CoNiAl2, (110) film, thickness of about 10 Å, with substitution of the outermost Al by Cu | DFT-r2SCAN (remark: doubtful) | vacuum work function 4.78 eV